Computed values

crystal, symmetry, case, theory, remark, result
"deposition of TiSi2(s) from TiF4(g) and 8 SiH2I2(g), releasing 4 SiI4(g), 2 SiF2(g) and 8 H2(g)", -, -, CCSD(T) with measured sublimation enthalpies and rev-vdW-DF2's formation energy of the solid, -, reaction enthalpy at 298 K 0.75 eV
amorphous indium-gallium oxide (1:5 In:Ga), -, "Ga atom (bonded to 4 O; 3.16 Å from the defect) at interstitial H (charge -1; as a hydroxyl; nearest metals In at 2.5 Å, Ga at 2.6 Å, Ga at 2.6 Å, In at 3.0 Å and Ga at 3.2 Å)", LAK on r2SCAN geometries, "such values missed their lab check; a learned potential made the glass; metals trap two of the electrons, and in HSE06 such forms are almost never as stable as charge +1", quadrupole coupling C_Q of ⁷¹Ga 24.8 MHz
reaction Ru(MeCp)2* → Ru(cyclo[C(CH2)CHCHCHCH])(MeCp)* + H* on Ru(0001) precovered with 7.5 CO per nm², -, 1.59 nm² cell, rev-vdW-DF2, this method missed its lab check on clean surfaces' barriers, "activation barrier from the adsorbed reactant 0.34 eV; energy of the transition state less that on the clean surface, both relative to the gas -0.54 eV"
monoclinic HfO2, P21/c, "C on O's site next to a vacancy of O, on the O site with 4 Hf neighbours at a mean 2.20 Å and the O site with 3 Hf neighbours at a mean 2.08 Å, net spin 1 μB at charge +1 and 0 μB at charge 0", HSE, one charge is never the lowest (negative U); such energies were too low in their lab check, vertical emission energy if radiative (electron capture at charge +1) 2.35 eV; vertical photoionization energy (electron release from charge 0) 4.42 eV
"NH2/NH-terminated β-Si3N4(0001) (6.0 NH2/nm², 6.0 NH/nm²)", -, "etch step (*N)2(*NH)Si(CF3) + HCl(g) → (*N)2(*NH)SiCl + CHF3(g) (HCl replacing CF3), 1.50 nm² cell", transition-state theory on HSE06-D3(BJ)//r2SCAN+rVV10 with a CCSD(T) cluster correction, r2SCAN+rVV10 missed its lab check on barriers; a higher saddle may lie on the way, "log10 of the rate of crossing the barrier in s⁻¹ (from the gas at 1 Torr, per free site, 250 °C) -19.6; log10 of the rate of crossing the barrier in s⁻¹ (from the gas at 1 Torr, per free site, 600 °C) -10.4"
vacant Si site near the SiO2/Si(001) interface (structural model 2), -, 2.7 Å into the Si from interface 1, TASK, one site in one model; includes a wider rearrangement of the stack; the same calculation in HSE06 missed its lab check, transition level above valence band of Si (0/-1) 0.45 eV
clean rutile SnO2(110) slab, -, "ordered monolayer of the phosphonic acid C11H25O4P (R-PO(OH)2 → RPO3H* + H*, R = 11-hydroxyundecyl, H* on a surface anion), 4.66 molecules per nm², 2 per cell", BEEF-vdW on rev-vdW-DF2 geometries, "not checked against measurements; sensitive to the slab's thickness; not every molecule is bonded to the surface; a proton has passed between the heads, so the equation gives their average form", "reaction energy per molecule (from the uncoated surface and the gas, negative if favourable) -2.83 eV"
chlorine interstitial (Cl_i) in a-In-Ga-Zn-O with In:Ga:Zn = 1:4:1, -, "at a site where it rests at charge -1 as a chloride ion, with Cl bonded to Zn at 2.24 Å, Zn at 2.50 Å, Fermi level at the conduction band minimum, against ½Cl2", DD-PBE0, a learned potential made the glass; not checked against measurements; one site in one model, formation energy (charge -1) -2.31 eV
"rearranged form of fluorinated β-Ga2O3(010), with terminal F and bridging F", -, "recoil ejection of GaF from the surface, kick along the outward normal to the group GaF as a whole with ligands that it shared with its neighbours, which has 2 Ga-O, 3 Ga-F and 1 F-Ga bonds to the surface and whose Ga lies 1.57 Å below the highest atom, 1.37 nm² cell at 0 K", RPBE on r2SCAN geometries, not checked against measurements, frozen-atom removal energy (to take neutral GaF far away with every atom frozen) 8.00 eV
amorphous gallium-zinc oxide (1:1 Ga:Zn), -, "O atom (neighbours Ga at 1.84 Å (which has 4 O), Ga at 1.84 Å (4 O), Zn at 2.01 Å (4 O)), defect-free, quenched sample 8, 1 eV broadening, energy scale calibrated to ZnO's measured peak", r2SCAN with a full core hole, not checked against measurements; a learned potential made the glass, peak cross-section of the O K-edge absorption (1st of 3 peaks) 1.04 Mb; peak cross-section of the O K-edge absorption (2nd of 3 peaks) 1.21 Mb; peak cross-section of the O K-edge absorption (3rd of 3 peaks) 0.35 Mb
O vacancy near the amorphous ZrO2/amorphous Al2O3 interface, -, "1.9 Å into the amorphous Al2O3 from interface 1, total charge 0, reaction: the O vacancy + H2 → 2 H on its cations", r²SCAN, one path at one site in one model; not checked against measurements, forward barrier 1.11 eV; reverse barrier 2.40 eV; reaction energy (final less initial state) -1.29 eV
the aqueous cleavage of the Al-N bond of Al(NH2)2(NH3)-NHAl(NH2)2(NH3) (a cluster model of AlN) by HF2⁻, -, "3 further explicit waters, etchant at 1 mol/L, a path on which the metal first binds the new group", ωB97M-V/C-PCM//B3LYP-D4, "this method missed its lab check; includes the metal's uptake of water; the metal may hold too few waters; forms with a further bridge, which can be much lower, were left out", "Gibbs energy of the reactant complex relative to the separated reactants (25 °C) -176.9 kJ/mol; Gibbs energy of the first transition state relative to the separated reactants (Al-F forms, 25 °C) -142.6 kJ/mol; Gibbs energy of the intermediate relative to the separated reactants (with the bond whole and a new group other than water on the metal, 25 °C) -182.0 kJ/mol; Gibbs energy of the second transition state relative to the separated reactants (Al-N breaks, 25 °C) -137.1 kJ/mol; Gibbs energy of the product complex relative to the separated reactants (25 °C) -201.3 kJ/mol"
AlH(CH3)* on Al–Ni-terminated NiAl(110) with 3.7 preadsorbed Cp groups per nm², -, 1.64 nm² cell, rev-vdW-DF2, -, net Bader charge on the adsorbate 0.24 e; work function change on adsorption -0.02 eV; highest harmonic wavenumber of the adsorbate 3010 cm-1
cubic gallium phosphide, -, "Ga-on-P antisite defect, charge +1, spin 3/2, about Td symmetry, nucleus: P with 4 Ga at 2.34 to 2.37 Å, 3.88 Å from the atom with the most spin, mean of 12 alike", PBEsol on HSE06 geometries, the ground state is unsure, net spin on the atom (in its Voronoi cell) 0.062 electrons
antipolar Pbca-ZrO2 with 3.12% of the host cations replaced by magnesium and 3.12% by tungsten, -, "stress-free, one quasi-random Zr30MgWO64 cell", GGA-PBEsol, not checked against measurements, shortest edge of the pseudocubic cell 5.014 Å; middle edge of the pseudocubic cell 5.066 Å; longest edge of the pseudocubic cell 5.237 Å
α-gallium nitride, -, "Ca atom occupying a Ga lattice site complexed with a Zn atom occupying a Ga lattice site, charge -1, spin 1/2, about Cs symmetry, nucleus: Ga with 4 N at 1.91 to 1.96 Å, 3.42 Å from the atom with the most spin, mean of 2 alike", DD-PBE0 on HSE06 geometries, -, quadrupole coupling eQVzz/h of ⁶⁹Ga -11.6 MHz; net spin on the atom (in its Voronoi cell) -0.002 electrons
substitutional F at the O site in a-InGaZnO with In:Ga:Zn = 2:3:1, -, "at an O site originally bonded to Ga at 1.88 Å, Ga at 2.02 Å, Zn at 2.12 Å, In at 2.22 Å", r²SCAN, a learned potential made the glass; not checked against measurements; one site in one model; one of its charges may have a lower form; includes a lasting rearrangement of the glass; in a larger cell the conduction band may take its electrons, transition level below conduction band (+1/-1) -1.20 eV
gas-phase dissociative ionization e⁻ + Fe(dmbd)(CO)3 → Fe(dmbd)(CO)2⁺ + CO + 2 e⁻, -, "dmbd: 2,3-dimethylbutadiene", B2GP-PLYP-D3(BJ)//ωB97X-D3(BJ), not checked against measurements; the double hybrid and the other functionals disagree; a ground state's spin is unsure, thermochemical threshold energy at 0 K 9.71 eV
H-terminated Ge(110) (one H per surface Ge atom), -, "etch step (*Ge)(*GeH)2Ge• + XeF2(g) → (*Ge)(*GeH)2GeF + XeF(g) (the dangling bond taking F from XeF2), 1.36 nm² cell", r2SCAN+rVV10, this method missed its lab check on barriers; no saddle was found; other bonds change too; semilocal DFT tends to lower or remove radicals' barriers; the barrier from the intact adsorbed state is unknown, "overall barrier (largest rise from any state to a later one, desorption included) 2.35 eV"
"clean, 2×1-reconstructed (001) face of silicon", -, "band of the Ge-H stretch of GeH2 bonded to Ge (the lower in wavenumber of 2 such; one mode per cell) at the reacting site after the step Ge2H6(g) → Ge2H5* + H* (at the two atoms of one dimer (bare Si and bare Ge)), 2.4 nm² cell", rev-vdW-DF2, the product may have lower forms, mean length of the stretching bonds 1.549 Å
N2 on NbSi2(10-12) with Si termination and an N precoverage of 5.9 per nm², -, 1.53 nm² cell, rev-vdW-DF2, this method missed its lab check on clean surfaces; the surface itself rearranges; the layer rearranges into a lower form than its reference, adsorption energy (negative if bound) -0.22 eV; change in adsorption energy from the clean surface (positive if weaker) 0.23 eV
amorphous indium-gallium oxide (1:1 In:Ga), -, "O atom (neighbours Ga at 1.85 Å (which has 4 O), In at 2.15 Å (5 O), In at 2.22 Å (6 O), In at 2.23 Å (5 O); 1.47 Å from the defect) at an O vacancy (charge +2; the missing O was bonded to 3 In and 1 Ga; nearest metals In at 2.0 Å, In at 2.1 Å, Ga at 2.3 Å, In at 2.5 Å and Ga at 3.3 Å)", r2SCAN with half a core hole, such values missed their lab check; a learned potential made the glass, shift of the onset of the O K-edge absorption (relative to the same atom without the defect) 0.02 eV; shift of the centroid of the O K-edge absorption (relative to the same atom without the defect) 0.22 eV
FeCl2(10-14), -, "reaction FeI* + Cl* + HI(g) → FeI2* + HCl(g) at a top Fe atom (originally bonded to 5 Cl), 1.50 nm² cell", RPBE//r2SCAN+rVV10, not checked against measurements; its electronic state is in doubt, reaction energy of the ligand's uptake -0.07 eV
interstitial H near the Al2O3/In-terminated InAs(001) interface, -, "4.5 Å into the amorphous Al2O3 from interface 2, the lower cation-terminated (001) face of InAs against Al2O3, bonded to 1 O at charge +1, bonded to 2 Al at charge -1", HSE, one site in one model; its depth differs with its charge, "net spin moment (charge state -1) 0.00 μB; length of the H atom's shortest bond, to Al (charge state -1) 1.765 Å; intrinsic atomic orbital (IAO) charge of the H atom (charge state -1) -0.26 e"